Computed values

At the r2SCAN meta-GGA level, a Sb_Te center (site 1 of 5) in Zn7Se2Te5 in #8 (sublattice concentration 1/15) shows a lattice constant a of 7.322 Å, a lattice constant b of 4.227 Å, a lattice constant c of 24.40 Å, a mean distance from the doped site to its 4 nearest neighbours of 2.582 Å and a change in volume per atom of -0.132 %.